Simulation summary

Compound & System & Functional & Remark & Mean Born effective charge of O along a [e] & Mean Born effective charge of O along b [e] & Mean Born effective charge of O along c [e] \\
\hline
perovskite cell of 8 BaTiO$_3$ units with co-substitution of 1 Ba by Ca and 1 Ti by Zr & one quasirandom cell at its zero-stress lattice parameters, R3m space group, pseudocubic axes ordered a ≤ b ≤ c & PBEsol on r2SCAN+rVV10 geometries & not checked against measurements & -2.95 & -2.95 & -2.95 \\